| crystal | symmetry | functional | result |
|---|---|---|---|
| GaC3NH12 | No. 160 | r2SCAN+rVV10 | first-neighbor distance r(H–C) 1.09 Å; first-neighbor distance r(N–C) 1.47 Å; first-neighbor distance r(H–Ga) 1.56 Å |
| ScZr2In | I4/mmm | r²SCAN | first-neighbor distance r(Sc–In) 3.09 Å; smallest zirconium–zirconium separation d_min 3.09 Å |